formula; space group; system; theory; remark; electron affinity (EA) [eV]; experiment
Ga₂Al₃P₃Sb₂; Imm2; (010) face, 10.1 Å film; HSEsol; -; 4.32; -
ZnHfN2; R-3m; (11-20) surface, 6.6 Å film; DFT-r2SCAN; -; 2.51; -
PbSe; P63/mmc; (11-20) surface, 8.4 Å film; sX-LDA; -; 3.90; PbSe (Fm-3m): electron affinity = 4.2 eV
NaYTl2Cl6; R-3; (11-20) surface, 15.0 Å film; DFT-PBEsol; -; 3.25; -
MgHgS₂; R3̄m; (112̄0) face, 5.9 Å film; DFT-PBEsol; -; 3.71; -
FrRb2Br3; P-3m1; (10-10) surface, 8.6 Å film; DFT-PBEsol; -; 1.91; -
Cs₄HgP₂; R3̄m; (112̄0) face, 15.3 Å film; vdW-DF3-opt2; -; 2.32; -
KAuO2; Cmcm; (100) surface, 10.8 Å film; r2SCAN+D4; -; 2.73; -
VPt₂SSe₅; Cm; sheet, 1 layer; HSE06+D3(BJ); doubtful: this k-mesh is coarse for a metal; 4.78; -
Cs₄RuO₄; I4/m; (001) face, 11.8 Å film; HSEsol; not the ground state; 1.00; -
Cd₃STe₂; P3m1; (112̄0) face, 4.4 Å film; HISS; -; 3.18; -
NiTa₂O₆; P4₂/mnm; (100) face, 9.5 Å film; DFT-PBEsol; -; 6.20; -
ZrS₂; R3̄m; sheet, 5 layers; N12; -; 5.21; -
AgInSe2; Pna21; (100) surface, 7.3 Å film; DFT-PBEsol; -; 4.57; -
LiC2HO2; P-1; (010) surface, 4.7 Å film; HSE12; -; 2.40; -
TeS₂; C2; sheet, 4 layers; sX-LDA; -; 4.14; -
Sr₂Ti₂Bi₂OF₂; I4/mmm; (100) face, 4.1 Å film; r2SCAN+SOC; -; 3.21; -
Tl₂ReBr₆; C2/m; sheet, 2 layers; rVV10; not the ground state; 5.03; -
K₂CN₂; C2/m; (100) face, 10.9 Å film; DFT-PBEsol; -; 1.22; -
NaGeP; P6₃mc; (112̄0) face, 9.0 Å film; DFT-PBEsol; -; 3.35; -
BaSrSbI; R3m; (112̄0) face, 9.8 Å film; DFT-HSE06; -; 2.16; -
Hf₂TiS₄Se₂; C2/m; sheet, 1 layer; HSE12s; -; 5.24; -
SrZn₂F₆; C2/m; (010) face, 6.0 Å film; DFT-r2SCAN; -; 2.19; -
Ge₂HfTiO₆; R3m; (112̄0) face, 5.6 Å film; DFT-r2SCAN; -; 3.06; -
Mn₂TiS₄; Cm; (010) face, 4.8 Å film; DFT-HSE06; doubtful; 5.21; -
InSbSe; Pm; sheet, 4 layers; PBEsol+D3; doubtful; 3.77; -
CsZnInP₂; C2/m; (100) face, 13.3 Å film; DFT-r2SCAN; -; 2.75; -
LaAuO; P4/nmm; (101) surface, 14.1 Å film; AM05; -; 3.29; -
PbCN₂; Pnma; sheet, 1 layer; MS1; -; 2.14; -
Sc4GeO8; C2/m; (100) surface, 10.1 Å film; EV93; -; 3.31; -
In₄AlN₃P₂; R3m; (112̄0) face, 7.3 Å film; HISS+SOC; doubtful: this k-mesh is coarse for a metal; 4.06; -
RbLiO; Pnma; (010) face, 8.7 Å film; DFT-r2SCAN; -; 0.98; -